Computed values

Q: What does HSE06 give for oxygen at an interstitial site near the junction of monoclinic-phase HfO<sub>2</sub>(001) and amorphous SiO<sub>2</sub> (0.3 Å into the monoclinic HfO2 from interface 2, bonded to 2 Si at charge +2, bonded to 2 Si at charge -2) (remark: one site in one model; the defect moves or rebonds away from this site; its depth differs with its charge; this method missed its lab check; includes rebonding)?
A: The ε<sub>vert</sub>(+2→+1) − E<sub>VBM</sub>(monoclinic HfO<sub>2</sub>) is 5.34 eV, the Franck-Condon shift in the final state of the +2 → +1 charge transition is 4.25 eV and the ΔQ between the relaxed geometries of charge states +2 and +1 is 6.6 amu^½ Å.